First-principles data

| Compound | Space group | System | Functional | Lowest zone-center optical phonon frequency (negative if imaginary) [cm^-1] |
|---|---|---|---|---|
| tetragonal FeCu2Ga | P4/mmm | - | PBEsol | 160.8 |
| orthorhombic B4NP2As | Pmm2 | - | GFN1-xTB (tight binding) | 148.4 |
| tetragonal Ni8N | P42/mnm | - | PBEsol | -53.57 |
| tetragonal PtLi8 | I4/mmm | - | PET-OMat-S (machine-learned potential) | 120.7 |
| orthorhombic TiV2Fe | Immm | - | MACE-MPA-0 (machine-learned potential) | 153.2 |
| RuCu3Ga5 | I-4m2 | - | PET-OMat-S (machine-learned potential) | 61.72 |
| orthorhombic ordered Sn0.1Ge0.1Si0.8 | Imm2 | - | GFN1-xTB (tight binding) | 44.88 |
| orthorhombic Ni2AlB2 | Cmmm | - | MACE-MPA-0 (machine-learned potential) | 102.1 |
| orthorhombic Ti5Co6Cu | Immm | - | MACE-MPA-0 (machine-learned potential) | 109.8 |
| hexagonal UHg2 | P6/mmm | (0001) biaxial strain, ε∥ = +3.6%, ε⊥ = 0 | PBEsol | 46.71 |
| tetragonal Mg2SnGeP4 | I-4 | - | MACE-MPA-0 (machine-learned potential) | 94.82 |
| cubic NbIr2 | Fd-3m | - | PBEsol | -101.4 |
| monoclinic C10H4Cl4N2O2 | C2/c | - | rVV10 | 22.62 |
| triclinic C10H6Cl2N2S2 | P-1 | P = 1 GPa | r2SCAN+D3(BJ) | 60.94 |
| cubic LuCu6Se8 | Fm-3m | - | PBEsol | 48.57 |
| cubic Ag7Ge | Fm-3m | - | PBEsol | 45.00 |
| rhombohedral Zr3Ta4C7 | R3m | - | MACE-MPA-0 (machine-learned potential) | 67.57 |
| Ti3Ag3Ir2 | R-3m | - | SevenNet-l3i5 (machine-learned potential) | -88.71 |
| Zn2Ge3 | C2/m | - | PET-OMat-S (machine-learned potential) | 46.02 |
| tetragonal Mn5Fe2Ni7 | P4/mmm | - | r2SCAN | 44.78 |
| rhombohedral NaIrF6 | R-3m | - | SevenNet-0 (machine-learned potential) | -82.60 |
| monoclinic C5H4N2O2 | P21/m | P = 2 GPa | r2SCAN+D3(BJ) | 58.36 |
| orthorhombic Ba4BiI5 | Immm | - | PET-OMat-S+D3(BJ) (machine-learned potential) | 13.86 |
| tetragonal Nb3Mo2Al | P4/mmm | - | PBEsol | 96.67 |
| triclinic C6H3F5O3Se | P-1 | P = 1.5 GPa | rVV10 | 21.31 |
| trigonal Sr2SnTe3 | P-3m1 | - | MACE-MPA-0 (machine-learned potential) | 33.13 |
| HfPd2In | P4/mmm | +1.5% uniaxial strain along [100], other dimensions held | PBEsol | 82.66 |
| tetragonal Sc2AuAl | P4/mmm | - | PBEsol | 85.91 |
| tetragonal Ce2ZnNiN | P4/mmm | - | PBEsol | -39.84 |
| hexagonal ScPd2Al3 | P6/mmm | - | HSE06 | 43.88 |
| tetragonal LaPd2Al2 | P4/nmm | - | r2SCAN | 58.31 |
| ThSeF2 | Pmmn | - | SevenNet-l3i5 (machine-learned potential) | 42.33 |